compound & case & functional & remark & electron-impact ionization rate coefficient (Maxwellian electrons, kT = 2 eV) [m³/s] & electron-impact ionization rate coefficient (Maxwellian electrons, kT = 3 eV) [m³/s] & electron-impact ionization rate coefficient (Maxwellian electrons, kT = 5 eV) [m³/s] & electron-impact ionization rate coefficient (Maxwellian electrons, kT = 10 eV) [m³/s] \\
\hline
gaseous CoS2 & name: cobalt disulfide & binary-encounter-Bethe (BEB) theory on Hartree-Fock orbitals with an ωB97M-V threshold & not checked against measurements; Hartree-Fock's electronic state may differ from DFT's; a ground state's spin is unsure & 4.7e-16 & 3.4e-15 & 1.9e-14 & 8.6e-14 \\
gaseous TiF4(NCMe) & name: (acetonitrile)tetrafluorotitanium & binary-encounter-Bethe (BEB) theory on Hartree-Fock orbitals with an ωB97M-V threshold & not checked against measurements; Hartree-Fock's electronic state may differ from DFT's & 3.5e-17 & 5.5e-16 & 6.2e-15 & 5e-14 \\
gaseous PdOF & name: fluorooxopalladium & binary-encounter-Bethe (BEB) theory on Hartree-Fock orbitals with an ωB97M-V threshold & not checked against measurements; Hartree-Fock's electronic state may differ from DFT's & 5.3e-17 & 6.2e-16 & 5.4e-15 & 3.5e-14 \\
gaseous ScI2 & name: scandium diiodide & binary-encounter-Bethe (BEB) theory on Hartree-Fock orbitals with an ωB97M-V threshold & not checked against measurements; its ionization threshold is unsure; Hartree-Fock's electronic state may differ from DFT's; may be too high, from the shift of the highest orbital & 2.5e-15 & 1.3e-14 & 5.5e-14 & 1.9e-13 \\
gaseous SeOBr & name: bromooxoselenium & binary-encounter-Bethe (BEB) theory on Hartree-Fock orbitals with an ωB97M-V threshold & not checked against measurements & 2.1e-16 & 1.8e-15 & 1.2e-14 & 6.1e-14 \\
gaseous InMe(dmp) & name: (3-dimethylaminopropyl)(methyl)indium & binary-encounter-Bethe (BEB) theory on Hartree-Fock orbitals with an ωB97M-V threshold & not checked against measurements & 1.8e-15 & 8.2e-15 & 3.8e-14 & 1.7e-13 \\
gaseous HfCl3(OEt) & name: trichloro(ethoxo)hafnium & binary-encounter-Bethe (BEB) theory on Hartree-Fock orbitals with an ωB97M-V threshold & not checked against measurements; Hartree-Fock's electronic state may differ from DFT's & 2.8e-16 & 2.9e-15 & 2.2e-14 & 1.3e-13 \\
gaseous LaI2 & name: lanthanum diiodide & binary-encounter-Bethe (BEB) theory on Hartree-Fock orbitals with an ωB97M-V threshold & not checked against measurements; Hartree-Fock's electronic state may differ from DFT's & 2.7e-15 & 1.3e-14 & 5.2e-14 & 1.8e-13 \\
gaseous RuCpH(CO) & name: carbonyl(cyclopentadienyl)hydridoruthenium & binary-encounter-Bethe (BEB) theory on Hartree-Fock orbitals with an ωB97M-V threshold & not checked against measurements; Hartree-Fock's electronic state may differ from DFT's & 8e-16 & 5e-15 & 2.7e-14 & 1.3e-13 \\
gaseous InH(NMe2) & name: (dimethylamido)hydridoindium & binary-encounter-Bethe (BEB) theory on Hartree-Fock orbitals with an ωB97M-V threshold & not checked against measurements & 7e-16 & 4e-15 & 2.1e-14 & 9.3e-14 \\
gaseous Fe(CO)3 & name: tricarbonyliron & binary-encounter-Bethe (BEB) theory on Hartree-Fock orbitals with an ωB97M-V threshold & not checked against measurements; Hartree-Fock's electronic state may differ from DFT's & 4.8e-16 & 2.5e-15 & 1.2e-14 & 6e-14 \\
gaseous BMe(NMe2)2 & name: bis(dimethylamino)(methyl)borane & binary-encounter-Bethe (BEB) theory on Hartree-Fock orbitals with an ωB97M-V threshold & not checked against measurements & 6.2e-16 & 4.1e-15 & 2.5e-14 & 1.3e-13 \\